First-principles data

GGA-PBEsol run on ZnGa2O4 (zinc gallate), two-dimensional (2D) nanosheet finished: nearest-neighbor distance averaged over all atoms = 1.864 Å, height difference Δz between the highest and lowest atoms = 7.092 Å, lattice parameter a = 3.091 Å, mean first-shell distance at the O site = 1.968 Å
GGA-PBEsol run on HfZr4N5 [I4/m], -1.5% uniaxial strain along [001], other dimensions held finished: nearest-neighbor distance averaged over all atoms = 2.235 Å, minimum first-shell distance around N = 2.235 Å, maximum first-shell bond length around nitrogen = 2.298 Å
GGA-PBEsol run on layered LiTiO2 [R-3m], with the lattice vectors of LiGaO2 finished: nearest-neighbor distance averaged over all atoms = 2.057 Å, mean bond length between the Ti site and its 6 nearest neighbours = 2.044 Å
GGA-PBEsol run on Mn2FeNi [P4/mmm], +1.5% biaxial strain in the (100) plane, other dimensions held (remark: doubtful) finished: nearest-neighbor distance averaged over all atoms = 2.439 Å, minimum first-shell distance around Mn = 2.439 Å, maximum first-shell bond length around manganese = 2.484 Å
GGA-PBEsol run on Hg5STe4 [R3m], on the lattice of Cd5STe4 finished: nearest-neighbor distance averaged over all atoms = 2.725 Å, mean bond length between the Hg site and its 4 nearest neighbours = 2.759 Å
GGA-PBEsol run on Mo5B6 [Cmmm], under biaxial strain of +3% in the (001) plane, other dimensions fixed finished: nearest-neighbor distance averaged over all atoms = 2.081 Å, minimum first-shell distance around Mo = 2.307 Å, maximum first-shell bond length around molybdenum = 2.603 Å
r²SCAN run on ScCd2 [Fd-3m], on the lattice of ScAl2 finished: nearest-neighbor distance averaged over all atoms = 2.825 Å, mean bond length between the Cd site and its 6 nearest neighbours = 2.671 Å
GGA-PBEsol run on wolframite-type nickel tungstate, +1.5% axial strain along [001] at fixed cross-section finished: nearest-neighbor distance averaged over all atoms = 1.885 Å, minimum first-shell distance around W = 1.814 Å, maximum first-shell bond length around tungsten = 2.107 Å
r²SCAN run on GaAl7P8 [Pm], +2% uniaxial strain along [010], other dimensions held finished: nearest-neighbor distance averaged over all atoms = 2.379 Å, minimum first-shell distance around Ga = 2.378 Å, maximum first-shell bond length around gallium = 2.392 Å
GGA-PBE run on HfSiC2 [P3m1], with the lattice vectors of TiSiC2 finished: nearest-neighbor distance averaged over all atoms = 1.926 Å, mean bond length between the Hf site and its 4 nearest neighbours = 2.057 Å
GGA-PBEsol run on LaVMo2 [P2/m], with the lattice vectors of HfVMo2 finished: nearest-neighbor distance averaged over all atoms = 2.642 Å, mean bond length between the La site and its 14 nearest neighbours = 2.948 Å
GGA-PBE run on CoNi2B3 [Amm2], +3% biaxial strain in the (001) plane, other dimensions held finished: nearest-neighbor distance averaged over all atoms = 1.962 Å, minimum first-shell distance around Co = 2.122 Å, maximum first-shell bond length around cobalt = 2.225 Å